Simulation summary

orthorhombic MnFePtNi5 [Immm]
functional: SevenNet-0 (machine-learned potential)
lowest optical phonon at the zone centre (negative if imaginary): 55.83 cm⁻¹